Calculated properties

## NbW4Si3C8 (P3m1)
SCAN results
remark: doubtful: it includes the strain energy of another functional's geometry
formation energy: 0.33 eV per atom

## BaLaCuS2Te (Cmcm, orthorhombic)
PET-OMAD-S (machine-learned potential) results
formation energy: -1.54 eV per atom

## MgGa2HfO6 (R3, rhombohedral)
DFT-LDA results
remark: doubtful: it includes the strain energy of another functional's geometry
formation energy: -2.80 eV per atom

## Mg3Cd3S4Se2 (P3m1, trigonal), (0001) biaxial strain, ε = +3%
GAM results
calculated band gap E_g: 1.39 eV

## PbNbNO2 (P4/mmm, tetragonal), external pressure of 3 GPa
r2SCAN meta-GGA results
unit-cell parameter a: 4.006 Å
unit-cell edge length c: 4.112 Å
theoretical density: 8.711 g cm⁻³
average nearest-neighbor distance: 2.179 Å
minimum distance from N to its nearest neighbors: 2.056 Å
longest N bond length in the first coordination shell: 2.056 Å

## SiBiTe3 (P21/m, monoclinic)
HSE06 hybrid DFT results
remark: doubtful
DOS within ~0.2 eV of E_F: 0.203 states/eV per atom

## C8H18N2Te4 (C2/m, monoclinic), external pressure of 2 GPa
DFT-LDA results
electron band mass: 1.02 m0

## GaScO3 (R3m, rhombohedral)
MACE-MPA-0 (machine-learned potential) results
lowest Γ-point phonon frequency excluding acoustic modes (imaginary reported as negative): 60.65 cm-1